DFT results

Calculations on Ta2TiVN4 [P4mm] with HSE06 yield a calculated bandgap of 0.00 eV.
Calculations on trigonal Al5GaNAs5 [P3m1] with HSE06 yield a calculated bandgap of 0.56 eV.